Simulation summary

At the transition-state theory on rev-vdW-DF2//r²SCAN+rVV10 level, the reaction Ru(tmm)(CO)3 → Ru(tmm)(CO)2* + CO* (Ru(tmm)(CO)3 = tricarbonyl(trimethylenemethane)ruthenium) at a full inhibitor layer of trichloro(propyl)silane (bound by Si(nPr)Cl3 → SiC3H7Cl* + 2 Cl*; 1.3 per nm²), less one molecule per cell, on Ru(0001) (clean surface) (1.57 nm² slab cell, gas phase at 10 Pa) (remark: not checked against measurements; the inhibitors move aside, over an unknown barrier; the product can fall back, so it assumes a further step that takes 1 s; with estimated vibrations) shows a log10 of net reaction events per site per second at 150 °C, disregarding competing reactions of 2.3, a log10 of net reaction events per site per second at 250 °C, disregarding competing reactions of 1.8 and a log10 of net reaction events per site per second at 350 °C, disregarding competing reactions of 1.5.

According to transition-state theory on r²SCAN+rVV10, the reaction Ru(PhEt)(Et-chd) → Ru(PhEt)* + Et-chd (Ru(PhEt)(Et-chd) = (1-ethyl-1,4-cyclohexadiene)(ethylbenzene)ruthenium) at a full inhibitor layer of bis(dimethylamino)dimethylsilane (bound by SiMe2(NMe2)2 + H* → SiC4H12N* + C2H7N; 0.7 per nm²) on SiOCH, modeled as methylated amorphous SiO₂ with 2.8 Si-CH₃ and 1.4 OH per nm² (1.45 nm² slab cell, gas phase at 10 Pa) (remark: not checked against measurements; a spectator ligand has slipped on or left its metal; no saddle was found; one patch of a glass that a learned potential made; the products lie above the transition state; the slab may have a lower form; with estimated vibrations) has a log10 of net reaction events per site per second at 150 °C, disregarding competing reactions of -38.7, a log10 of net reaction events per site per second at 250 °C, disregarding competing reactions of -31.3 and a log10 of net reaction events per site per second at 350 °C, disregarding competing reactions of -26.3.

According to transition-state theory on r²SCAN+rVV10, the reaction OctSH → C8H17S* + H* (by S-H scission, on the surface's metal atoms; OctSH = 1-octanethiol) on clean (100)-oriented TiN surface (1.78 nm² slab cell, gas phase at 10 Pa) (remark: this method missed its lab check on sticking probabilities; a structure isn't fully relaxed; assumes that the H is carried off; crowded by its periodic images) has a log10 of net reaction events per site per second at 150 °C, disregarding competing reactions of 4.3, a log10 of net reaction events per site per second at 250 °C, disregarding competing reactions of 4.3, a log10 of net reaction events per site per second at 350 °C, disregarding competing reactions of 4.2 and a log10 of net reaction events per site per second at 450 °C, disregarding competing reactions of 4.0.

According to transition-state theory on HSE06-D3(BJ)//r²SCAN+rVV10, the reaction O-H* + HfCp(NMe2)3 → O-Hf(C5H5)(NMe2)2* + HNMe2 (HfCp(NMe2)3 = (cyclopentadienyl)tris(dimethylamido)hafnium) at a full inhibitor layer of acetylacetone (enol) (bound by Hacac + OH* → C5H7O2* + H2O; 3.3 per nm²) on amorphous HfO₂ with 6.7 OH/nm² (1.19 nm² slab cell, gas phase at 10 Pa) (remark: not checked against measurements; a higher saddle may lie on the way; a surface atom is drawn up, over an unknown barrier; an unconfirmed saddle; one patch of a glass that a learned potential made; with estimated vibrations) has a log10 of net reaction events per site per second at 150 °C, disregarding competing reactions of -26.9, a log10 of net reaction events per site per second at 250 °C, disregarding competing reactions of -23.1 and a log10 of net reaction events per site per second at 350 °C, disregarding competing reactions of -20.6.

According to transition-state theory on HSE06-D3(BJ)//r²SCAN+rVV10, the reaction N-H* + MoCl5 → N-MoCl4* + HCl at a full inhibitor layer of pivalic acid (bound by tBuCOOH + NH2* → C5H9O2* + NH3; 3.4 per nm²) on a-Si₃N₄ with 4.3 NH₂/nm² and 4.3 NH/nm² (1.16 nm² slab cell, gas phase at 10 Pa) (remark: not checked against measurements; from a constrained structure, not a true saddle; its edge-sharing tetrahedra may be unusually reactive; its electronic state is in doubt; one patch of a glass that a learned potential made; the final products' energy is unknown; the slab has a lower form; with estimated vibrations) has a log10 of net reaction events per site per second at 250 °C, disregarding competing reactions of -51.3, a log10 of net reaction events per site per second at 400 °C, disregarding competing reactions of -40.3 and a log10 of net reaction events per site per second at 550 °C, disregarding competing reactions of -33.3.

At the transition-state theory on optB88-vdW//r²SCAN+rVV10 level, the reaction C4H11Si* + H* → C4H10 + H2Si* at a full inhibitor layer of butylsilane (bound by SiH3(nBu) + H* → SiC4H11* + H2; 2.7 per nm²) on amorphous Al₂O₃ with 7.2 OH/nm² (in-plane cell area 1.11 nm²) (remark: r2SCAN+rVV10 missed its lab check on layers' densities and losses; one patch of a glass that a learned potential made; the loss may only thin the layer; the slab has a lower form; with estimated vibrations) shows a log10 of net reaction events per site per second at 150 °C, disregarding competing reactions of -6.5, a log10 of net reaction events per site per second at 250 °C, disregarding competing reactions of -2.8, a log10 of net reaction events per site per second at 350 °C, disregarding competing reactions of -0.3 and a log10 of net reaction events per site per second at 450 °C, disregarding competing reactions of 1.6.